Calculated properties

ordered AgGaTe1.5S0.5 (C2, no. 5) | DFT (LDA) (remark: doubtful: it includes the strain energy of another functional's geometry) | mixing energy relative to AgGaS2 and AgGaTe2 in the I-42d structure 19.15 meV per atom
ordered AgGaTe0.5S1.5 (C2, no. 5) | MS-PBEl (remark: doubtful: it includes the strain energy of another functional's geometry) | mixing energy relative to AgGaS2 and AgGaTe2 in the I-42d structure 27.33 meV per atom